DFT results

## monoclinic hafnium oxide, In replacing Hf neighboring Ti replacing Hf, charge 0, spin 1/2, about C1 symmetry, nucleus: O with 3 Hf at 2.14 to 2.22 Å and 1 Ti at 2.27 Å, 2.85 Å from the atom with the most spin
hybrid DFT (HSE06) results
remark: a lower, rearranged state exists
isotropic ¹⁷O HFCC: -4.14 MHz
¹⁷O anisotropic hfi parameter (A∥ − a)/2: -3.25 MHz
quadrupolar coupling constant χ of oxygen-17: -1.53 MHz
electric field gradient asymmetry parameter: 0.61
net spin within the atom's Voronoi cell: 0.017 electrons
s contribution to the site's PAW-sphere spin magnetisation: 0.001 electrons